{"compound": "CaMg5InGa", "space_group": "C2/c", "method": "HSE06", "E_form [eV atom⁻¹]": -0.18}
{"compound": "CrSn2O6", "space_group": "P4_2/mnm, tetragonal", "system": "-2.4% [110] uniaxial strain", "method": "LAK", "largest local magnetic moment (spin contribution) [μ_B]": 2.156, "median optical transition energy [eV]": 5.216, "E_strain [meV atom⁻¹]": 8.786, "uniaxial tensile stress (negative in compression) [GPa]": -9.865}
{"compound": "CaLaIrPt", "space_group": "Amm2, orthorhombic", "method": "vdW-DF-cx", "E_form [eV atom⁻¹]": -0.72}
{"compound": "CdH2F4", "space_group": "Fddd, orthorhombic", "method": "LDA", "average electron effective mass [m₀]": 0.48}
{"compound": "Ru2FeAl", "space_group": "Fm-3m, cubic", "method": "TM", "remark": "not the ground state", "net spin moment [μB per atom]": 0.77}
{"compound": "CeBiTe", "space_group": "P4/nmm, tetragonal", "system": "-1.5% biaxial strain parallel to (100)", "method": "PBEsol", "net spin moment [μB per atom]": 0.24}
{"compound": "Ta6FeBi2", "space_group": "P-62m, hexagonal", "method": "HSE06", "lowest Γ-point phonon frequency excluding acoustic modes (imaginary reported as negative) [cm⁻¹]": -32.73}
{"compound": "Ti2W5", "space_group": "C2/m, monoclinic", "system": "+0.8% [010] uniaxial strain", "method": "EAM (force field)", "mean atomic volume [Å3/atom]": 16.3}
{"compound": "Ga3B3As4Sb2", "space_group": "P3m1, trigonal", "method": "r²SCAN", "E_form [eV atom⁻¹]": -0.02}
{"compound": "Ta5Cr3", "space_group": "P4/mmm, tetragonal", "method": "TM", "electronic DOS in a window of about ±0.2 eV centered on the Fermi energy [states/eV per atom]": 1.149}
{"compound": "CaLaAg2Pb2", "space_group": "P-3m1, trigonal", "method": "HSE06", "E_form [eV atom⁻¹]": -0.53}
{"compound": "BaZrV2O8", "space_group": "P-3m1, trigonal", "method": "PBEsol", "mean atomic volume [Å3/atom]": 16.5}